Compound & Space group & Method & Calculated electronic band gap [eV] \\
\hline
orthorhombic Cs$_{2}$H$_{2}$FCl$_{3}$ & Fmm2, orthorhombic & M06-SX & 6.15 \\
rhombohedral SrAg$_{2}$PbCl$_{6}$ & R$\bar{3}$, rhombohedral & vdW-DF-cx & 3.24 \\